DFT results

[r²SCAN] tetragonal strontium mercury germanide (SrHg2Ge2) in No. 139: density of states within about 0.2 eV of the Fermi level = 0.358 states/eV per atom
[HISS] trigonal potassium tantalum bismuth oxide (K3Ta2BiO9) in No. 164 (remark: without LO-TO splitting): highest zone-center phonon = 932 cm⁻¹
[rSCAN] cubic perovskite BaNbO3 in No. 221 (remark: doubtful: it includes the strain energy of another functional's geometry): formation energy = -3.08 eV per atom
[r²SCAN] tetragonal LiLa2AuO2Se2 in No. 115, (001) plane strained biaxially by +2.4%, remaining dimensions unchanged: mean electronic relative permittivity = 6.837, long-wavelength refractive index (mean over directions) = 2.615